Simulation summary

AlAs4Ga2In in P-4m2, no. 115, ε_[100] = -1.2%, uniaxial
functional: GGA-PBEsol
volume: 23.9 Å³/atom